First-principles data

| Formula | Space group | Case | Functional | Remark | Result |
|---|---|---|---|---|---|
| hydroxylated α-Al₂O₃(0001) (15.3 bridging OH/nm²) | - | O atom (in C5HF6O2, which has no bond to the surface; bonded to C; accepting an H bond from O; one of 2 alike) of reacted hexafluoroacetylacetone (enol) (split into C5HF6O2 (with no bond to the surface) and H (on O)), at a coverage of 0.73/nm² | HSE06 ΔSCF on r2SCAN+rVV10 geometries | not checked against measurements; other products may be lower | core-level O 1s binding-energy shift (relative to O bonded to C in gaseous Hhfac) -3.17 eV |
| gaseous MoO(OH)⁺ | - | triplet, cation of: hydroxooxomolybdenum | ωB97X-D3(BJ) | - | zero-point vibrational energy 0.434 eV |
| clean Ru(0001) | - | N atom (in C4H12N2Ti; bonded to 2 C and Ti) of the adsorbed product of the step Ti(NMe2)3* → Ti(NMe2)2* + NMe2* (earlier: Ti(NMe2)4 dissociates at its bond to NMe2), at a coverage of 0.99/nm² | r2SCAN on r2SCAN+rVV10 geometries | the product may have lower forms | net Bader charge of the nitrogen atom in the ground state -1.26 e |
| 1L-GeS in the SnS-type phase | - | at +1% biaxial strain, in a form with the cell's two metals shifted opposite ways, on the polar form's lattice | GGA-PBEsol | not checked against measurements | E − E_polar 102.82 meV per 4-atom cell |
| a shorted capacitor of wurtzite Al0.67Sc0.33N (0001) between Ti-ended TiN(111) electrodes | - | 8 cation planes thick, ordered alloy with zigzag chains of the rarer cation, rock-salt TiN strained to fit the film, abrupt single-domain model, with 2/3 N added for each outermost cation at its top interface, polarized toward the top interface | PBEsol on r2SCAN+rVV10 geometries | not checked against measurements; the electrode is strained by up to 5.6%; includes any change in the interface's reconstruction | formation energy with respect to the stoichiometric interface and N₂ at 0 K, without corrections -2.52 eV per N added |
| gaseous BF(NH2) | - | name: amidofluoroboron | B2GP-PLYP-D3(BJ)//ωB97X-D3(BJ) | not checked against measurements | vertical ionization energy 8.83 eV; adiabatic ionization energy 7.17 eV; vertical first electron affinity 0.11 eV; adiabatic electron affinity (EA_a) 0.32 eV; anion vertical detachment energy 0.62 eV |
| Cl on O's site in amorphous In-Ga-Zn oxide (In:Ga:Zn = 2:2:1) | - | Fermi level at the conduction band minimum, against ½Cl2 and ½O2 | HISS | a learned potential made the glass; not checked against measurements | SD of E_form over sites (charge state +1) 0.83 eV |
| gas-phase reaction TiI3 → TiI2 + I | - | - | CCSD(T)//PBE0-D3(BJ) | not checked against measurements | molar reaction enthalpy at 298 K 288.6 kJ/mol |
| InGaZnO₄ (indium gallium zinc oxide) | #10 | Sn at the Ga position complexed with a Zn antisite on the Ga site (Sn_Ga–Zn_Ga), Ga and Zn ordered in rows, charge 0, atom: Sn with 5 O at 1.96 to 2.07 Å, part of the defect | HSE06 ΔSCF on r2SCAN geometries | such values missed their lab check, which had only other elements | Sn 3d core-level binding energy shift relative to substitutional Sn on the Ga site in charge state +1 -0.57 eV |
| 3R-moly disulfide | - | Ta at an interstitial site (Taᵢ) | DD-RSH-CAM | - | shortest Ta–S separation, defect charge +3 2.43 angstrom; shortest Ta–S separation, defect charge +2 2.38 angstrom; shortest Ta–S separation, defect charge 0 2.36 angstrom |
| a single F adatom on Ti(0001) | - | - | GGA-PBEsol | the same calculation in r2SCAN+rVV10 missed its lab check on barriers; the program warned about an electronic state | minimum activation energy for surface diffusion by hopping 0.352 eV |
| W(110) + 28.3 F/nm² (adsorbed on the bare surface) | - | 0.85 nm² slab cell | r2SCAN+rVV10 | a rebuilt layer, which a real surface needn't reach | number of broken back bonds per cell 12 |